Simulation summary

PBEsol ΔSCF on r²SCAN+rVV10 geometries gives a surface Ru atom (bonded to H, 6 Al and 4 Ru, and to Si of the adsorbate; 0.1 Å above the adsorbate-free surface's top heavy atom; one of 2 alike) beside reacted SiH4 (split into SiH2 (on Ru) and 2 × H (on Ru)) on bare RuAl(110) (coverage 1.00 per nm²) (remark: its lab check passed, but had no case like this; other products may be lower) a Ru 3d5/2 binding energy shift relative to the substrate peak of 0.22 eV.